{"compound": "Mn2AsP", "space_group": "P-6m2", "method": "r2SCAN", "enthalpy of formation [eV per atom]": -0.5}
{"compound": "C9H11ClCuN6", "space_group": "Pmn21", "method": "r²SCAN+rVV10", "enthalpy of formation [eV per atom]": -0.1}
{"compound": "GeNTe", "space_group": "Cm", "method": "r²SCAN+rVV10", "enthalpy of formation [eV per atom]": 0.0}
{"compound": "Sc2AuIn", "space_group": "P4/mmm", "method": "r2SCAN", "enthalpy of formation [eV per atom]": -0.7}
{"compound": "Rh7Pt4Ga", "space_group": "P-1", "method": "r2SCAN", "enthalpy of formation [eV per atom]": -0.1}
{"compound": "Ba2Ga5Al3", "space_group": "Ibam", "method": "r2SCAN", "enthalpy of formation [eV per atom]": -0.4}
{"compound": "La2Ru2Zn2C", "space_group": "C2/m", "method": "r2SCAN", "enthalpy of formation [eV per atom]": -0.3}
{"compound": "Hf2Pd3In", "space_group": "Cmmm", "method": "r2SCAN", "enthalpy of formation [eV per atom]": -0.6}